| Crystal | Symmetry | System | Method | Work function Φ [eV] |
|---|---|---|---|---|
| PdNiGeSi | Pmn21 | (100) surface, 5.2 Å film | PBEsol | 4.51 |
| Li₂PdIn | F-43m | (110)-oriented surface, 6.7-Å-thick slab | LDA | 3.72 |